{"formula": "ordered Hf0.5Zr0.5O2", "sg": "#7", "case": "C–C complex (C_O–C_O), polar orthorhombic phase, Hf and Zr in alternate (001) planes, charge 0, on the O site with 2 Hf at 2.12 to 2.24 Å and 2 Zr at 2.15 to 2.26 Å and the O site with 2 Hf at 2.13 to 2.25 Å and 2 Zr at 2.13 to 2.26 Å, atom: C with 1 C at 1.36 Å, 2 Zr at 2.19 to 2.23 Å and 2 Hf at 2.45 to 2.82 Å, part of the defect", "xc": "HSE06 ΔSCF on r2SCAN geometries", "remark": "such values missed their lab check", "C 1s core-level shift with respect to C_O in the -2 charge state [eV]": 3.29}
{"formula": "hydroxylated α-cristobalite SiO2(101) (single silanols, 4.9 OH/nm²)", "case": "C atom (in C12H31MoN4; bonded to 3 H and N; one of 4 alike) of the adsorbed product of the step O-H* + Mo(NtBu)2(NMe2)2 → O-Mo(NtBu)(NHtBu)(NMe2)2*, 0.61 nm⁻² coverage", "xc": "HSE06 ΔSCF on r2SCAN+rVV10 geometries", "remark": "not checked against measurements; the product may have lower forms", "core-level C 1s binding-energy shift (relative to C bonded to 3 H and N in gaseous Mo(NtBu)2(NMe2)2) [eV]": -0.11}
{"formula": "Ru(0001), with a quarter layer of O in hcp hollows (2×2)", "case": "C atom (in C4F5; bonded to 2 F and C, and to Ru of the surface) of reacted hexafluorobutadiene (split into F (on Ru) and C4F5 (on O and Ru)), coverage 0.99 per nm²", "xc": "PBEsol ΔSCF on r2SCAN+rVV10 geometries", "remark": "not checked against measurements; other products may be lower", "chemical shift of the carbon 1s binding energy relative to C with 2 F and one C as neighbours in C4F6 vapour after adding the work function of the surface without adsorbate [eV]": -3.45}
{"formula": "hydroxyl-covered monoclinic HfO2(-111) with OH densities of 2.3 nm⁻² (terminal) and 2.3 nm⁻² (bridging)", "case": "C atom (in C13H17Hf; bonded to 3 H and C; one of 2 alike) of the adsorbed product of the step O-H* + Hf(MeCp)2Me(OMe) → O-Hf(MeCp)2Me* + MeOH, 0.76 nm⁻² coverage", "xc": "PBEsol ΔSCF on r2SCAN+rVV10 geometries", "remark": "not checked against measurements; the product may have lower forms", "core-level C 1s binding-energy shift (relative to C bonded to 3 H and C in gaseous Hf(MeCp)2Me(OMe)) [eV]": -0.74}
{"formula": "clean NiAl(110)", "case": "C atom (bonded to 3 H and Al; one of 2 alike) of intact adsorbed AlMe3, 1.08 nm⁻² coverage", "xc": "r2SCAN ΔSCF on r2SCAN+rVV10 geometries", "remark": "not checked against measurements", "ΔBE(C 1s) vs. C bonded to 3 H and Al in AlMe3(g) (adsorbate-free surface work function added) [eV]": -1.89, "initial-state part of the C 1s shift (relative to C bonded to 3 H and Al in gaseous AlMe3, after adding the adsorbate-free surface's work function) [eV]": 0.30, "final-state (screening) part of the C 1s shift (relative to C bonded to 3 H and Al in gaseous AlMe3, after adding the adsorbate-free surface's work function) [eV]": -2.19}
{"formula": "carbon", "sg": "#227", "case": "Mg–C complex (Mg_C–C_i), charge -2, atom: C with 4 C at 1.33 to 1.52 Å, part of the defect", "xc": "PBEsol ΔSCF on r2SCAN geometries", "remark": "such values missed their lab check", "C 1s XPS chemical shift relative to the defect-free host [eV]": -2.64}
{"formula": "H-terminated Si(100)-(2×1) (one H per dimer atom)", "case": "C atom (in C6H15O3Si; bonded to 3 H and C; one of 3 alike) of the adsorbed product of the step Si-H* + Si(OEt)4 → Si-Si(OEt)3* + EtOH, 0.85 nm⁻² coverage", "xc": "r2SCAN ΔSCF on r2SCAN+rVV10 geometries", "remark": "not checked against measurements; the product may have lower forms", "core-level C 1s binding-energy shift (relative to C bonded to 3 H and C in gaseous Si(OEt)4) [eV]": -0.62, "initial-state part of the C 1s shift (relative to C bonded to 3 H and C in gaseous Si(OEt)4) [eV]": 0.42, "final-state (screening) part of the C 1s shift (relative to C bonded to 3 H and C in gaseous Si(OEt)4) [eV]": -1.04}
{"formula": "bare Cu(111)", "case": "C atom (in C5H5; bonded to H and 2 C, and to Cu of the surface; one of 4 alike) of reacted MgCp2 (split into C5H5Mg (on Cu) and C5H5 (on Cu)), coverage 1.14 per nm²", "xc": "PBEsol ΔSCF on r2SCAN+rVV10 geometries", "remark": "not checked against measurements; other products may be lower", "core-level C 1s binding-energy shift (relative to C bonded to H, 2 C and Mg in gaseous MgCp2, after adding the adsorbate-free surface's work function) [eV]": -1.01}
{"formula": "clean RuAl(110)", "case": "C atom (bonded to 3 C and Ru; one of 2 alike) of intact adsorbed tricarbonyl(2,3-dimethylbutadiene)ruthenium, 1.00 nm⁻² coverage", "xc": "RPBE ΔSCF on r2SCAN+rVV10 geometries", "remark": "not checked against measurements; at best metastable, as a reacted form is lower; a charge-transfer final state, so the main line may lie higher", "core-level C 1s binding-energy shift (relative to C bonded to 3 C and Ru in gaseous Ru(dmbd)(CO)3, after adding the adsorbate-free surface's work function) [eV]": -1.68}
{"formula": "O-covered Ir(111) (0.25 ML, fcc sites, 2×2)", "case": "C atom (in C2F3O2; bonded to 2 O and C) of reacted CF3COOH (split into C2F3O2 (on Ir) and H (on O)), 0.98 nm⁻² coverage", "xc": "PBEsol ΔSCF on r2SCAN+rVV10 geometries", "remark": "not checked against measurements; other products may be lower", "chemical shift of the carbon 1s binding energy relative to C with 2 O and one C as neighbours in CF3COOH vapour after adding the work function of the surface without adsorbate [eV]": -3.20}
{"formula": "adsorbate-free Mo(110)", "case": "C atom (in C2H6Al; bonded to 3 H and Al) of reacted AlMe2Cl (split into C2H6Al (on Mo) and Cl (on Mo)), 0.89 nm⁻² coverage", "xc": "PBEsol ΔSCF on r2SCAN+rVV10 geometries", "remark": "not checked against measurements; other products may be lower", "C 1s CLS (reference: C bonded to 3 H and Al in AlMe2Cl gas, WF of the adsorbate-free surface added) [eV]": -1.90}
{"formula": "amorphous Al2O3 bearing 7.2 fluorine atoms per square nanometer", "case": "C atom (bonded to H and 2 C; one of 5 alike) of intact adsorbed aniline, 0.90 nm⁻² coverage", "xc": "PBEsol ΔSCF on r2SCAN+rVV10 geometries", "remark": "not checked against measurements; one small patch, and a learned potential made the glass; the surface is metastable, as it has a lower form; a bond of the surface opens", "core-level C 1s binding-energy shift (relative to C bonded to H and 2 C in gaseous aniline, 1.39 and 1.39 Å from its heavy neighbours) [eV]": 0.77}
{"formula": "bare cubic TaN(100), distorted", "case": "C atom (in C2H6N; bonded to 3 H and N; one of 2 alike) of reacted SiMe3(NMe2) (split into C3H9Si (on N) and C2H6N (on Ta)), coverage 0.65 per nm²", "xc": "RPBE ΔSCF on r2SCAN+rVV10 geometries", "remark": "not checked against measurements; the thin slab distorts; the surface is metastable, as it has a lower form; the slab is probably too thin, so it may be 0.4 eV off; other products may be lower", "C 1s core-level shift vs. C bound to 3 H and N in gas-phase DMATMS after adding the work function of the adsorbate-free surface [eV]": -2.01}
{"formula": "clean bixbyite In2O3(111) surface", "case": "C atom (in C2H3O2; bonded to 3 H and C) of reacted acetic acid (split into C2H3O2 (on In) and H (on O)), 0.56 nm⁻² coverage", "xc": "r2SCAN ΔSCF on r2SCAN+rVV10 geometries", "remark": "not checked against measurements; other products may be lower", "C 1s binding energy shift relative to C bonded to 3 H and C in gas-phase AcOH [eV]": -0.84, "initial-state contribution to the C 1s core-level shift relative to C bonded to 3 H and C in gas-phase AcOH [eV]": 0.38, "final-state contribution to the C 1s core-level shift relative to C bonded to 3 H and C in gas-phase AcOH [eV]": -1.22}
{"formula": "β-Si3N4 (0001) with surface densities of 6.0 nm⁻² for NH2 and 6.0 nm⁻² for NH", "case": "C atom (in C3H7Cl2Si; bonded to 2 H, C and Si) of the adsorbed product of the step N-H* + Si(nPr)Cl3 → N-Si(nPr)Cl2* + HCl, 0.67 nm⁻² coverage", "xc": "HSE06 ΔSCF on r2SCAN+rVV10 geometries", "remark": "not checked against measurements; the product may have lower forms", "core-level C 1s binding-energy shift (relative to C bonded to 2 H, C and Si in gaseous Si(nPr)Cl3) [eV]": -1.93}
{"formula": "bare AlN(10-10)", "case": "C atom (in C5H7O2; bonded to 3 H and C; C-C 1.49 Å) of reacted acetylacetone (enol) (split into C5H7O2 (on Al and N) and H (on N)), coverage 1.08 per nm²", "xc": "HSE06 ΔSCF on r2SCAN+rVV10 geometries", "remark": "not checked against measurements; other products may be lower", "C 1s BE shift from Hacac vapor (reference atom: C bonded to 3 H and C, heavy-neighbor distance 1.49 Å) [eV]": -1.72}
{"formula": "SiO2 on the polar faces of 4H-SiC", "case": "C atom (bonded to 4 Si at 1.85 to 1.88 Å; 4.0 Å into the 4H-SiC from the interface at the Si face (0001) of 4H-SiC) in a stack", "xc": "r2SCAN ΔSCF on HSE06 geometries", "remark": "atoms' shifts narrowly missed their lab check; one small model of the interface", "C 1s CLS vs. mean BE inside 4H-SiC [eV]": -0.29}
{"formula": "4H-SiC", "sg": "P63mc", "case": "O on C's site, 4H polytype, charge 0, on the C site with 4 Si at 1.89 Å, atom: C with 4 Si at 1.90 to 1.91 Å, 3.1 Å from the defect", "xc": "r2SCAN ΔSCF", "remark": "such values missed their lab check", "C 1s core-level shift relative to the same site in the perfect crystal [eV]": 0.32, "C 1s core-level binding energy shift relative to the average over C sites in the perfect crystal [eV]": 0.29, "C 1s initial-state CLS vs. the equivalent site in defect-free bulk [eV]": 0.37, "final-state relaxation contribution to the C 1s BE shift from the perfect-lattice value at the same site [eV]": -0.05}
{"formula": "adsorbate-free (111) surface of CoSi2 with Si/Co/Si as its top three atomic layers", "case": "C atom (bonded to H and 2 C, and to Si and Co of the surface) of intact adsorbed MgCp2, 0.91 nm⁻² coverage", "xc": "r2SCAN ΔSCF on r2SCAN+rVV10 geometries", "remark": "not checked against measurements; partly dissociated, with a bond stretched by over 18%", "core-level C 1s binding-energy shift (relative to C bonded to H, 2 C and Mg in gaseous MgCp2, after adding the adsorbate-free surface's work function) [eV]": -0.14, "initial-state part of the C 1s shift (relative to C bonded to H, 2 C and Mg in gaseous MgCp2, after adding the adsorbate-free surface's work function) [eV]": 2.52, "final-state (screening) part of the C 1s shift (relative to C bonded to H, 2 C and Mg in gaseous MgCp2, after adding the adsorbate-free surface's work function) [eV]": -2.66}
{"formula": "hydroxylated anatase TiO2(001) at a terminal OH coverage of 4.7 nm⁻²", "case": "C atom (in C6H19N2Si, which has no bond to the surface; bonded to 3 H and N; C-N 1.46 Å) of reacted SiMe2(NMe2)2 (turned into C6H19N2Si (with H from the slab, with no bond to the surface)), 0.78 nm⁻² coverage", "xc": "PBEsol ΔSCF on r2SCAN+rVV10 geometries", "remark": "not checked against measurements; the real surface's full reconstruction is left out; other products may be lower", "C 1s XPS chemical shift vs. C bonded to 3 H and one N in gas-phase BDMADMS [eV]": 0.06}
{"formula": "adsorbate-free W(110)", "case": "C atom (in C2H5; bonded to 2 H and C, and to 3 W of the surface) of reacted GaEt3 (split into C4H10Ga (on W) and C2H5 (on W)), 0.88 nm⁻² coverage", "xc": "RPBE ΔSCF on r2SCAN+rVV10 geometries", "remark": "not checked against measurements; other products may be lower", "core-level C 1s binding-energy shift (relative to C bonded to 2 H, C and Ga in gaseous GaEt3, after adding the adsorbate-free surface's work function) [eV]": 0.26}
{"formula": "clean GaAs(110)", "case": "C atom (bonded to 3 H and C) of intact adsorbed EtOH, 0.74 nm⁻² coverage", "xc": "HSE06 ΔSCF on r2SCAN+rVV10 geometries", "remark": "not checked against measurements", "core-level C 1s binding-energy shift (relative to C bonded to 3 H and C in gaseous EtOH) [eV]": -0.32}
{"formula": "clean amorphous InGaZnO4 surface", "case": "C atom (bonded to 2 F and C, and to O of the surface; one of 2 alike) of intact adsorbed hexafluorobutadiene, 0.86 nm⁻² coverage", "xc": "HSE06 ΔSCF on r2SCAN+rVV10 geometries", "remark": "not checked against measurements; one small patch, and a learned potential made the glass; a bond of the surface opens", "C 1s binding energy shift relative to C bonded to 2 F and C in gas-phase C4F6 [eV]": 0.23}
{"formula": "bare C54-phase TiSi2(001)", "case": "C atom (bonded to O and 2 C, and to Si of the surface) of intact adsorbed acetone, 0.64 nm⁻² coverage", "xc": "RPBE ΔSCF on r2SCAN+rVV10 geometries", "remark": "not checked against measurements; the thin slab distorts; the surface is metastable, as it has a lower form", "core-level C 1s binding-energy shift (relative to C bonded to O and 2 C in gaseous acetone, after adding the adsorbate-free surface's work function) [eV]": -4.15}
{"formula": "beta-Ga2O3", "sg": "C2/m", "case": "interstitial C, charge +2, atom: C with 2 O at 1.27 to 1.31 Å and 1 Ga at 1.96 Å, part of the defect", "xc": "r2SCAN ΔSCF", "remark": "such values missed their lab check; less sure, as charge may have moved towards the hole", "C 1s core-level shift with respect to the carbon interstitial in the +4 charge state [eV]": -3.32, "C 1s XPS shift due to final-state effects (referenced to interstitial carbon in the +4 charge state) [eV]": -0.23}
{"formula": "bare TiN(100)", "case": "C atom (bonded to N and 2 C; 4.2 Å above the adsorbate-free surface's top heavy atom) of intact adsorbed benzotriazole, coverage 0.86 per nm²", "xc": "PBEsol ΔSCF on r2SCAN+rVV10 geometries", "remark": "not checked against measurements; the hole is probably overscreened in this small cell; a charge-transfer final state, so the main line may lie higher", "core-level C 1s binding-energy shift (relative to C bonded to N and 2 C in gaseous benzotriazole, 1.36, 1.39 and 1.41 Å from its heavy neighbours, after adding the adsorbate-free surface's work function) [eV]": -2.45}
{"formula": "bare monoclinic ZrO2(-111)", "case": "C atom (bonded to 2 H and 2 C; one of 2 alike) of intact adsorbed Ru(EtCp)2, coverage 0.75 per nm²", "xc": "PBEsol ΔSCF on r2SCAN+rVV10 geometries", "remark": "not checked against measurements", "core-level C 1s binding-energy shift (relative to C bonded to 2 H and 2 C in gaseous Ru(EtCp)2) [eV]": -0.01}